Calculations on Ge2Te3 (P1, #1) (temperature: 300) with Boltzmann equation in r2SCAN+D4 yield an orientation-averaged phonon thermal conductivity at room temperature from r²SCAN Boltzmann transport calculations of 0.44 W/m·K, a smallest principal value of the lattice thermal conductivity tensor at room temperature from the Boltzmann transport equation with r²SCAN of 0.24 W/m·K, a ratio of the largest to the smallest principal lattice thermal conductivity at room temperature in r2SCAN with van der Waals interactions of 2.42, a mean relative phonon linewidth at room temperature (dispersion-corrected r2SCAN) of 2.1 % and a fractional contribution of intermode tunnelling to κph at room temperature from the phonon Boltzmann equation in r2SCAN of 17.00 %.
Calculations on Cu3NbSe2Te2 (Cmm2, #35) with r2SCAN+rVV10 yield a largest principal value of the r2SCAN BTE lattice thermal conductivity tensor at room temperature of 5.52 W/m·K.
Calculations on O6Ra4Zr (R-3c, #167) with DFT (r2SCAN) yield a lattice thermal conductivity along the a axis at room temperature from the Boltzmann transport equation with r2SCAN of 1.44 W/m·K, a lattice contribution to the thermal conductivity along b at room temperature (Boltzmann transport, r2SCAN meta-GGA) of 1.44 W/m·K, a c-axis κ_lat at room temperature from first-principles Boltzmann transport (r²SCAN) of 2.15 W/m·K, a r2SCAN BTE mean free path Λ50 at 50% thermal conductivity accumulation at room temperature of 10.1 nm, a Tr(κL)/3 of the isotopically pure material at room temperature (BTE, r2SCAN functional) of 1.68 W/m·K and a proportion of heat-carrying phonon scattering due to four-phonon interactions in an r2SCAN BTE calculation at room temperature of 9.7 %.
Calculations on Cu6IO8Y (Fm-3m, #225) (gap: HSE06, wavelength: 193, period: 100, width: 30, height: 100) with Meep, on r2SCAN yield a wire-grid polarizer extinction ratio at 193 nm of 26.9 dB and a pass-axis transmittance of the wire grid at 193 nm of 42 %.
With DFT (r2SCAN), we obtain for CoSb2Sc6 (P-62m, #189) a max. atomic moment of 1.10 Bohr magnetons, a saturation magnetization of 0.20 T, a spin polarization ratio at the Fermi energy (absolute value) of 39 % and a ferromagnetic stabilization energy relative to the lowest competing magnetic order of 65 meV per magnetic atom.
Calculations on As3SiTh4 (P2/c, #13) with DFT (r2SCAN) yield a ħω_p (r²SCAN) of 4.00 eV, an electrical resistivity of a square nanowire 8 nm wide at room temperature (r2SCAN) of 43.8 μΩ·cm, a Ziman resistivity ρe-ph at T = 77 K of 3.89 μΩ·cm, a τ_Drude (300 K, r2SCAN) of 13.8 fs, a phonon-limited temperature coefficient of resistivity α (r2SCAN, 300 K) of 0.357 % per K and a r2SCAN electrical resistivity anisotropy ratio (max/min) of 1.32.
With r2SCAN+rVV10, we obtain for the AuIn3Pd4 (100) surface (P4/mmm, #123) a surface energy γ of 1.29 J/m^2.
With DFT (r2SCAN), we obtain for CuNi4Se8 (F-43m, #216) a bulk modulus B0 of 64 GPa.
With Boltzmann equation in r2SCAN+rVV10, we obtain for Hg2Sn2Sb3As (C2) (remark: without scattering by electrons; metallic, and in good metals electrons carry most of the heat; the lattice part leaves out scattering by electrons, so may be too high) a max-to-min anisotropy ratio of the phonon thermal conductivity at room temperature from r²SCAN BTE calculations of 1.17, a smallest principal value of the lattice thermal conductivity tensor at room temperature from the Boltzmann transport equation with r²SCAN of 0.73 W/m·K and an isotropically averaged lattice contribution to the thermal conductivity at room temperature (vdW-corrected r2SCAN) of 0.789 W/m·K.
Calculations on the O7STe2 (010) surface (Pmn21, #31) with r2SCAN+rVV10 yield an ionization potential (IP) of 8.56 eV.
Calculations on Nd6Zn5 (Immm, #71) with DFT (r2SCAN) yield a bulk modulus B0 of 48 GPa.
With DFT (PBEsol), we obtain for InPt2Y2 (P4/mbm, #127) an electron-phonon resistivity ρe-ph at room temperature in the lowest-resistivity direction (SOC included) of 37.88 μΩ·cm, a maximum-to-minimum directional resistivity ratio including the spin-orbit interaction of 1.44, a ρph(77 K) from Ziman's formula (SOC included) of 9.83 μΩ·cm, a phonon-limited temperature coefficient of resistivity α (300 K, SOC included) of 0.345 % per K, a Drude electron collision time at room temperature with spin-orbit effects included of 7.1 fs and a Drude plasma frequency ωp from PBEsol with SOC of 3.80 eV.
With optB86b-vdW, we obtain for mitrofanovite Pt3Te4 (R-3m, #166) a density ρ of 10.92 g/cm³, an energy above the convex hull of competing phases of -6 meV/atom and an electronic DOS g(EF) of 0.31 per eV per atom.
With DFT (r2SCAN), we obtain for the cadmium telluride (11-20) surface (P63mc, #186) an ionization potential (IP) of 5.56 eV. In the lab, CdTe (F-43m) shows an ionisation energy of 5.72 eV.
Calculations on CoLaN3 (C2/m, #12) with DFT (r2SCAN) yield a mean atomic volume of 15.7 Å³/atom.
Calculations on Bi2OSe2 (P4/nmm, #129) with PBEsol, with the gap widened to HSE06's yield an optical dielectric constant ε∞ with the gap opened to match HSE06 of 16.5 and an ε_static (Eg widened to the HSE06 value) of 89.0.
Calculations on the RuSe5Y6 (131) surface (C2/m, #12) with DFT (r2SCAN) yield an electron work function of 2.93 eV.
With hybrid DFT (HSE06), we obtain for MgN2Zr (I41/amd, #141) a magnetic moment per atom of 0.00 Bohr magnetons per atom.
Calculations on KCuHfSe3 (Cmcm) with DFT (r2SCAN) yield a bulk modulus B0 of 38 GPa.
With hybrid DFT (HSE06), we obtain for Zn3V2O8 (Cmce) a κL along the highest-κL direction (BTE, HSE06, 300 K) of 2.82 W/m·K.
With strained cells' levels (r2SCAN, without spin-orbit coupling), we obtain for Ag2BGaS4 (I-4, #82) a hole deformation potential Ξh of 2.1 eV.
With AMSET without the carriers' screening of phonons (r2SCAN's bands fitted to HSE06's, with spin-orbit coupling), we obtain for AsBiCd2O6 (Cmc21, #36) a Fröhlich scattering fraction for electrons in the impurity-free crystal at 600 K of 97 %, an AMSET n-type PF_best/PF_worst at 600 K and the optimal doping for the best axis of 16.9, an AMSET power factor at 600 K and optimal electron doping along the most favourable axis of 8.4 μW/(cm K²), an AMSET n-type conductivity at 600 K for n = 10¹⁹ cm⁻³ of 3 S/cm and a μe (n = 10¹⁹ cm⁻³, 600 K, AMSET) of 2 cm² V⁻¹ s⁻¹.
With DFT (r2SCAN), we obtain for CaCd2Cu (Cmcm, #63) a magnetic moment per atom of 0.00 Bohr magnetons per atom.
Calculations on C4Nb8Tl (C2/m, #12) with DFT (r2SCAN) yield an electrical resistivity at 300 K of 66.1 μΩ·cm.